Simulation summary

Compound; System; Theory; Length of the new In-P bond in the product [Å]; Length of the new C-In bond in the product [Å]
InP (111)A (clean, 2x2 reconstruction); "reaction In(CH3)3(g) → In(CH3)2* + CH3* (dissociative adsorption; In(CH3)2 goes to the P atom and CH3 to the In atom) at two bonded surface atoms (bare In and bare P), surface supercell of 1.80 nm²"; r2SCAN+rVV10; 2.61; 2.18